Simulation summary

Q: What does SCAN give for Tl$_3$Rb$_6$As$_2$P (C2, No. 5) (remark: doubtful: it includes the strain energy of another functional's geometry)?
A: The energy of mixing from Rb2TlAs and Rb2TlP in the Amm2 structure is 0.446 meV/atom.